Computed values

At the LDA level, AlN with 33.3% cation-site Y doping in the layered-hexagonal (h-BN-type) phase, layers held planar (on a wurtzite-phase (0001) template at -3% epitaxial strain, single quasirandom Al32Y16N48 supercell) (remark: not checked against measurements) shows an energy relative to the wurtzite film of 478.9 meV per formula unit.

At the PBEsol level, layered hexagonal (held flat) AlN with O on 6.25% of the anion sites and compensating vacancies on 2.08% of the cation sites (clamped to the wurtzite phase's (0001) plane at 0% biaxial strain, Al47N45O3 cell) (remark: not checked against measurements) shows an energy relative to the wurtzite film of 365.5 meV per formula unit.